Calculated properties

TiMoCN [P-3m1], neutral Ti vacancy (next to 6 C), 32-atom cell, from the pure elements by DFT-r2SCAN → energy of formation 4.60 eV
Nb3Cu [P4/nmm], neutral Cu vacancy, 32-atom cell, Cu-rich by DFT-PBEsol → energy of formation 1.62 eV
Al6PAs3Sb2 [Pm], neutral As vacancy (site 2 of 3), 24-atom cell, from the pure elements by SCAN (remark: doubtful: it includes the strain energy of another functional's geometry) → energy of formation 3.88 eV
KCuH2 [I-42d], neutral K vacancy, 32-atom cell, from the pure elements by WC (remark: doubtful: it includes the strain energy of another functional's geometry) → energy of formation 1.28 eV
Pt5SnSb [P4/mmm], neutral Sb vacancy, 28-atom cell, from the pure elements by DFT-PBEsol → energy of formation 3.13 eV
Pd5Al3 [P6_3/mcm], neutral Al vacancy, 32-atom cell, Al-rich by DFT-PBEsol → energy of formation 2.85 eV
Ir2Ni4In2C [P4/mmm], neutral C vacancy, 36-atom cell, from the pure elements by DFT-r2SCAN → energy of formation 0.58 eV
SrPt2GaGe [P4/nmm], neutral Sr vacancy, 30-atom cell, from the pure elements by r²SCAN+SOC (remark: doubtful: it includes the strain energy of another functional's geometry) → energy of formation 3.67 eV
Ti12PtIn3 [P4/mmm], neutral Pt-on-In antisite (site 2 of 2), 32-atom cell, from the pure elements by SevenNet-0 (machine-learned potential) → energy of formation -1.49 eV
Mg2RhIn3 [Pmma], neutral Mg vacancy (10-fold site), 24-atom cell, from the pure elements by DFT-r2SCAN → energy of formation 1.20 eV
Nb4AsP3 [Pc], neutral As vacancy, 32-atom cell, from the pure elements by DFT-HSE06 (remark: doubtful: it includes the strain energy of another functional's geometry) → energy of formation 4.22 eV
Cs5AgO2Te [P4/mmm], neutral Ag vacancy, 36-atom cell, from the pure elements by SevenNet-0 (machine-learned potential) → energy of formation 1.70 eV
Mg2CdZn2Se5 [P1], neutral Se vacancy (next to 4 Mg), 30-atom cell, from the pure elements by DFT-r2SCAN → energy of formation 4.46 eV
SrMgIrGe2 [I-4m2], neutral Ir vacancy, 25-atom cell, from the pure elements by PET-OMat-S (machine-learned potential) → energy of formation 0.96 eV
Y2Ir4CuP3 [P-4m2], neutral Cu vacancy, 40-atom cell, from the pure elements by PET-MAD-S 1.6 (machine-learned potential) → energy of formation -0.47 eV
In3Ga2N5 [Imm2], neutral In vacancy (site 2 of 2), 30-atom cell, from the pure elements by SevenNet-l3i5 (machine-learned potential) → energy of formation 5.98 eV
TiCoSn [P6_3/mmc], neutral Ti antisite on the Co site, 36-atom cell, from the pure elements by DFT-r2SCAN (remark: doubtful) → energy of formation 0.14 eV
Fe5Co3B4 [Cm], neutral B vacancy (next to 2 B, 1 Co and 7 Fe), 36-atom cell, from the pure elements by DFT-PBEsol → energy of formation 1.67 eV
Ti2AgAl3 [P3m1], neutral Al-on-Ag antisite, 24-atom cell, from the pure elements by PET-MAD-S 1.6 (machine-learned potential) → energy of formation 0.21 eV
RhPt2Zn [Cmmm], neutral Zn-on-Pt antisite, 32-atom cell, from the pure elements by MACE-MPA-0 (machine-learned potential) → energy of formation -0.19 eV
Pb5SnS2Te4 [Pm], neutral Pb antisite on the Te site (site 3 of 4), 24-atom cell, from the pure elements by DFT (LDA) (remark: doubtful: it includes the strain energy of another functional's geometry) → energy of formation 2.21 eV
filled beta-Mn-type Mo3Ni2N, neutral H interstitial, 24-atom cell, from the pure elements by DFT-r2SCAN → energy of formation 0.16 eV
MgScPd4Sn2 [R-3m], neutral Mg antisite on the Sc site, 32-atom cell, from the pure elements by DFT-PBEsol → energy of formation 0.81 eV
CoPd5As [P4/mmm], neutral Pd vacancy (12-fold site), 28-atom cell, from the pure elements by DFT-PBEsol → energy of formation 1.79 eV
La5Sn2O12 [C2/m], neutral O vacancy (site 1 of 4), 38-atom cell, from the pure elements by DFT-PBEsol → energy of formation 0.51 eV
In6Al2P5As3 [P1], neutral P vacancy (site 3 of 5), 32-atom cell, from the pure elements by TM (remark: doubtful: it includes the strain energy of another functional's geometry) → energy of formation 2.38 eV
SnZnO2 [P-1], neutral Sn self-interstitial, 32-atom cell, from the pure elements by DFT-r2SCAN → energy of formation 1.86 eV
Sc3Ir3Ge2Si [P31m], neutral Sc-on-Ir antisite, 27-atom cell, from the pure elements by PET-MAD-S 1.6 (machine-learned potential) → energy of formation 1.04 eV
Hf3Rh3Ni2B [P-62m], neutral Ni antisite on the Hf site, 27-atom cell, from the pure elements by SevenNet-l3i5 (machine-learned potential) → energy of formation 2.15 eV
ZrTaIr6 [P4/mmm], neutral Ir vacancy (site 1 of 2), 32-atom cell, from the pure elements by vdW-DF-C09 (remark: doubtful: it includes the strain energy of another functional's geometry) → energy of formation 3.75 eV
CaCr2B6 [Immm], neutral N interstitial, 27-atom cell, from the pure elements by r²SCAN+rVV10 → energy of formation 2.48 eV
Hg2AsCl2 [C2/m], neutral As interstitial, 40-atom cell, from the pure elements by DFT-HSE06 (remark: doubtful: it includes the strain energy of another functional's geometry) → energy of formation 2.17 eV